Mg4Sc3Ag [Im-3m] was studied in SCAN (remark: doubtful: it includes the strain energy of another functional's geometry), where its excess enthalpy over a mechanical mixture of Pm-3m MgSc and Pm-3m MgAg equals 65.36 meV per atom.
tetragonal Mg2ScAg [P4/mmm] was studied in LDA (VWN) (remark: doubtful: it includes the strain energy of another functional's geometry), where its excess enthalpy over a mechanical mixture of Pm-3m MgSc and Pm-3m MgAg equals 13.87 meV per atom.